First-principles data

| Compound | Space group | Functional | Calculated band gap [eV] | experimental value |
|---|---|---|---|---|
| InCuSi4As4 | P1 | HSE | 1.2 | - |
| Tl2Po2O5 | I-4m2 | r²SCAN+rVV10 | 0.5 | - |
| ScBeF5 | I-4 | HSE | 9.1 | - |
| Nb3ZnLiO9 | P3c1 | HSE | 4.6 | - |
| CsH2F3 | C2 | DD-r²SCANH with spin-orbit coupling | 13.1 | - |
| magnesium orthogermanate (Mg2GeO4) | Pnma | HSE | 5.5 | Mg2GeO4 (spinel, Fd-3m): optical gap 5.1 eV (film, spectroscopic ellipsometry) |
| H6Si5O2F4 | P1 | HSE | 4.9 | - |
| PtRh2 | Pnma | r²SCAN | 0.0 | - |
| LaPS | Pnma | HSE | 0.7 | - |
| SnGaCuS4 | I-4 | DD-r²SCANH with spin-orbit coupling | 2.2 | - |
| Ba2Mn2SbPF2 | P4mm | HSE | 1.3 | - |
| KAuO2 | Pmmm | r²SCAN+rVV10 | 1.5 | - |
| alpha-niobium oxyphosphate | - | HSE | 5.0 | - |
| VHgNaO4 | Cmcm | HSE | 3.8 | - |
| Nb8Li3Na5O24 | R3 | r²SCAN | 3.6 | - |
| antimony pentachloride (SbCl5) | P63/mmc | r²SCAN+rVV10 | 1.9 | - |
| VCdAgO4 | Fdd2 | TASK | 2.2 | - |
| ZnNaAs | Pnma | HSE06+D3 | 1.4 | - |
| orthorhombic iron disulfide | - | r²SCAN | 1.3 | - |
| niobium triselenide (NbSe3) | P21/m | optB86b-vdW | 0.0 | - |
| Sr19V12O49 | P3 | r²SCAN | 1.9 | - |
| LaIO4 | Pc | HSE | 3.4 | - |
| Hg6PF9Te4 | P3m1 | HSE | 2.9 | - |
| 2H-molybdenum ditelluride | P63/mmc | HSE | 1.1 | band gap 1.0 eV (indirect, bulk) |
| thorium dicarbide (ThC2) | P3121 | r²SCAN+rVV10 | 0.0 | ThC2 (C2/c): band gap 0 eV (metallic, no gap) |
| palladium tetrafluoride (PdF4) | Fdd2 | HSE | 3.0 | - |
| Na2Sr2Hg | P4/mmm | r²SCAN | 0.0 | - |
| CdCu2SiTe4 | Pmm2 | r²SCAN+rVV10 | 0.0 | - |
| Tl3(OH)2Cl | C2/m | DD-r²SCANH with spin-orbit coupling | 2.2 | - |
| Mg2ZnAs2 | P3m1 | HSE | 1.1 | - |
| AgLi4B2 | P-3m1 | r²SCAN+rVV10 | 0.0 | - |
| yttrium calcium oxyborate (Ca4YO(BO3)3) | Cm | GW (G₀W₀@r²SCAN) | 7.4 | - |